{"compound": "rhombohedral Ba2RhZn", "space_group": "No. 160", "method": "r²SCAN+rVV10", "width of the hyperbolic frequency range [eV]": 0.00, "mean ε2 over 800–2500 nm (interband only, no Drude term)": 21}
{"compound": "PbCrPa2O8", "space_group": "Cmmm", "method": "r2SCAN", "c-axis electron effective mass [m_0]": 0.80, "b-axis electron effective mass [m_0]": 0.93, "me* along a [m_0]": 4.1}
{"compound": "Ba2RhPd3Ge4", "space_group": "P-4m2", "method": "r2SCAN", "Ba-5d N(EF) per eV per Ba atom": 0.48, "Rh-4d N(EF) per eV per Rh atom": 0.97, "Pd-4d N(EF) per eV per Pd atom": 0.30, "Ge-4s N(EF) per eV per Ge atom": 0.045, "Ge-4p N(EF) per eV per Ge atom": 0.61}
{"compound": "orthorhombic La6Ir4Ag", "space_group": "No. 63", "method": "r2SCAN", "mean Bader atomic volume of lanthanum [Å³]": 24.3, "mean Bader atomic volume of iridium [Å³]": 32.2, "mean Bader atomic volume of silver [Å³]": 37.8}